| crystal | symmetry | case | theory | remark | result | measured |
|---|---|---|---|---|---|---|
| Ta4V2Si5 | C2/c | As_Si (next to 3 Si, 5 Ta and 2 V), substituted fraction x = 1/20 | r2SCAN+SOC | doubtful: it includes the strain energy of another functional's geometry | substitution energy 0.58 eV | - |
| rock-salt HfC | - | F_C, 12.5% F-doped | DFT (LDA) | - | density of states within about 0.4 eV of the Fermi level 0.228 states/eV per atom | - |
| TiFeNiAl | F-43m | neutral Fe-on-Ti antisite, 32-atom cell | DFT (r2SCAN) | - | mean outward shift of the defect site's first shell of neighbours -0.032 Å; largest shift of a host atom 0.052 Å | - |
| Mg3CdZn2O6 | C222 | Cd_Zn (q = 0), 24-atom host supercell, chemical potentials taken from the elemental phases | hybrid DFT (HSE06) | doubtful: it includes the strain energy of another functional's geometry | formation energy 1.31 eV | - |
| GaP (001) surface | P4_2/mnm | film thickness 5.8 Å | DFT (r2SCAN) | - | ionization potential 5.52 eV | GaP (F-43m): ionisation energy 5.83 eV (photothreshold) |
| Ag2ZnAsSe4 | I-4 | - | DFT (r2SCAN) | - | density 5.450 g/cm³; mean distance to the nearest neighbour 2.508 Å; lattice constant a 6.036 Å; lattice constant c 11.24 Å; mean distance from Se to its 4 nearest neighbours 2.557 Å | - |
| WTiV2O8 | Cmmm | - | MS0 | - | density of states within about 0.4 eV of the Fermi level 0.247 states/eV per atom; spin polarisation near the Fermi level 72.89 %; largest spin moment on one atom 1.686 μB | - |
| Ni2CuTe4S2 | Cm | - | SG4 | - | calculated band gap 0.00 eV | - |
| Mg2ZnS2Se | Cmc2_1 | - | DFT (r2SCAN) | - | hole mass (harmonic mean over directions) 0.664 m_e | - |
| Ag2O3 | Fdd2 | Cr substituting for Ag, 1 in 12 | hybrid DFT (HSE06) | - | substitution energy -3.82 eV | - |
| HfZrSi2Se8 | I-4 | - | DFT (r2SCAN) | - | energy of mixing from ZrSiSe4 and HfSiSe4 in the I41/a structure 0.308 meV/atom | - |
| Ge2SnN4 | R3m | - | DFT (PBEsol) | - | density 6.857 g/cm³; mean distance to the nearest neighbour 1.981 Å; lattice constant a 6.006 Å; lattice constant c 14.88 Å; mean distance from Sn to its 4 nearest neighbours 2.079 Å | - |
| Ni3GaTe2 | - | Sn_Ga in a sheet, 25% Sn-doped | DFT (r2SCAN) | - | density of states within about 0.4 eV of the Fermi level 0.589 states/eV per atom | - |
| KAuHgS2 | P-1 | V_S (q = 0) (site 1 of 2), 30-atom host supercell, chemical potentials taken from the elemental phases | DFT (r2SCAN) | doubtful: it includes the strain energy of another functional's geometry | formation energy 1.40 eV | - |
| beta-MgMoO4 | C2/m | P_Mg (site 1 of 2), 12.5% P-doped | DFT (r2SCAN) | doubtful: differences from other cells or methods may come from unequal k-meshes, smearings or other settings | largest spin moment on one atom 0.464 μB | - |
| CrRu2Co | P4/mmm | neutral Co vacancy, 32-atom cell | DFT (PBEsol) | - | density of states within about 0.4 eV of the Fermi level 1.160 states/eV per atom; spin polarisation near the Fermi level 10.83 %; largest spin moment on one atom 0.457 μB | - |
| SnSi5C4Ge2 | Pmm2 | As_C (site 1 of 4), substituted fraction x = 1/16 | DFT (r2SCAN) | - | density of states within about 0.4 eV of the Fermi level 0.104 states/eV per atom | - |
| Ca7Pd2Au2 | Imm2 | (010) surface, 15.2 Å film | DFT (r2SCAN) | - | mean distance to the nearest neighbour 2.926 Å; distance between the film's outermost nuclei 13.91 Å; shortest distance between two atoms 2.794 Å | - |
| Y6Al2O (111) surface | Fm-3m | film thickness 16.4 Å | MACE-MPA-0 (machine-learned potential) | - | surface energy 1.11 J/m² | - |
| KLiZnTe2 (110) surface | C2/m | film thickness 8.3 Å | DFT (PBEsol) | - | ionization potential 4.62 eV | - |
| MgIn7 | Fm-3m | Al_Mg, substituted fraction x = 1/4 | AM05 | doubtful | density of states within about 0.4 eV of the Fermi level 0.527 states/eV per atom | - |
| La3Rh2 | R-3 | - | BEEF-vdW | - | density of states within about 0.4 eV of the Fermi level 0.856 states/eV per atom | - |
| MgY2CrB | P4/mmm | - | DFT (PBEsol) | - | volume 21.1 Å³ per atom | - |
| ErPdCu4 | F-43m | - | DFT (r2SCAN) | doubtful: the run may have ended in a false, metastable or unconverged electronic or spin state | density of states within about 0.4 eV of the Fermi level 1.084 states/eV per atom; spin polarisation near the Fermi level -58.37 %; largest spin moment on one atom 2.725 μB | - |
| CoPd | P3m1 | Zn_Co (site 1 of 6), 5.56% Zn-doped | r2SCAN+rVV10 | - | density of states within about 0.4 eV of the Fermi level 0.863 states/eV per atom; spin polarisation near the Fermi level -55.00 %; net spin moment of the cell 37.7 μB; largest spin moment on one atom 2.082 μB | - |
| Zr2C | C2/m | S_C, substituted fraction x = 1/12 | DFT (r2SCAN) | - | substitution energy -0.90 eV | - |
| Cu2CdSnSe3Te | Cm | - | MACE-MPA-0 (machine-learned potential) | - | bulk modulus 46 GPa | - |
| PtV2S6 | - | Ti_V in a sheet, substituted fraction x = 1/6 | hybrid DFT (HSE06) | - | density of states within about 0.4 eV of the Fermi level 0.124 states/eV per atom | - |
| ordered Sn0.375Ge0.375Si0.25 | Pm | Tl_Sn (next to 2 Ge, 1 Si and 1 Sn), substituted fraction x = 1/12 | DFT (r2SCAN) | - | density of states within about 0.4 eV of the Fermi level 0.136 states/eV per atom | - |
| RuPtP | - | (110)-cut slab, approx. thickness 8 Å, Ir instead of the outermost Pt | vdW-DF-cx | - | calculated band gap 0.00 eV | - |
| Ge11Si | P1 | Si_Ge (q = 0) (site 2 of 6), germanium-rich, 36 atoms/cell | hybrid DFT (HSE06) | doubtful: it includes the strain energy of another functional's geometry | formation energy -0.02 eV | - |
| Sr2LaSbO6 | P2_1/c | La_Sr (q = 0), 40-atom host supercell, chemical potentials taken from the elemental phases | r2SCAN+rVV10 | - | formation energy 0.66 eV | - |